First-principles data

- LiPN$_{2}$ in #122: full matrix elements in PBEsol, on HSE06's bands electron mobility from full matrix elements 300 cm²/(V s)
- chalcopyrite NaPN$_{2}$: full matrix elements in PBEsol, on HSE06's bands electron mobility from full matrix elements 45 cm²/(V s)